DFT-PBEsol predicts that 15R-ZnS (starting from R3m structure 2) has a total energy with respect to the R3m structure (form 1) of -0.080 meV atom⁻¹.